Crystal & Symmetry & Case & Theory & Result \\
\hline
YGe₃(110) & Cmcm, No. 63 & Y termination above Ge & r²SCAN & displacement of surface yttrium atoms away from the middle of the slab -0.22 Å \\
Ag₂HgSiS₄(120) & Pmn2₁, No. 31 & Ag termination above S, Hg (out of HgS), S (out of HgS) and S & r²SCAN & displacement of surface silver atoms away from the middle of the slab -0.54 Å \\
Y₂MgMnO₆(111) & C2/m, No. 12 & O termination above O and O & r2SCAN+U & displacement of surface oxygen atoms away from the middle of the slab -0.22 Å \\
LiClO₄·3H₂O(11-20) & P6₃mc, No. 186 & a half layer of H termination above a half layer of H and O & r2SCAN+rVV10 & displacement of surface hydrogen atoms away from the middle of the slab -0.32 Å \\